| Crystal | Space group | Theory | Result |
|---|---|---|---|
| NbPtSe<sub>4</sub> | Cm | r²SCAN+rVV10 | DOS(E<sub>F</sub>) (with SOC) 0.63 per eV per atom |
| Sr<sub>2</sub>Au<sub>15</sub>Sn<sub>2</sub> | R-3m | r2SCAN meta-GGA | DOS(E<sub>F</sub>) (with SOC) 0.31 per eV per atom |
| TlCuPuSe<sub>2</sub>S | P2<sub>1</sub>/m | r²SCAN+rVV10 | DOS(E<sub>F</sub>) (with SOC) 0.44 per eV per atom |
| Co2Ni5Pt2 | C2/m | r2SCAN meta-GGA | DOS(E<sub>F</sub>) (with SOC) 0.95 per eV per atom; E<sub>coh</sub> (SOC) 4.76 eV per atom |
| HfCo<sub>2</sub>Ni | P4/mmm | r2SCAN meta-GGA | DOS(E<sub>F</sub>) (with SOC) 0.54 per eV per atom; E<sub>coh</sub> (SOC) 5.20 eV per atom |
| Ti2Ta3B6 | Cmmm | r2SCAN meta-GGA | DOS(E<sub>F</sub>) (with SOC) 0.19 per eV per atom; E<sub>coh</sub> (SOC) 7.21 eV per atom |
| InPu<sub>2</sub>F<sub>8</sub> | Cm | r2SCAN meta-GGA | DOS(E<sub>F</sub>) (with SOC) 0.80 per eV per atom |
| EuCuOTe | P4/nmm | r2SCAN meta-GGA | DOS(E<sub>F</sub>) (with SOC) 0.93 per eV per atom |